Within r²SCAN on HSE06 geometries, Nb on Hf's site next to interstitial H in monoclinic HfO2 in P21/c (charge +1, spin 1/2, about C1 symmetry, nucleus: Hf with 7 O at 2.04 to 2.24 Å, 3.38 Å from the atom with the most spin) (remark: hardly checked against measurements for such a metal; the isotropic part lacks core polarization) is found to have a Hf-177 isotropic HFCC of 18.7 MHz and a ¹⁷⁷Hf anisotropic hyperfine parameter b (A∥ = a + 2b) of -0.46 MHz.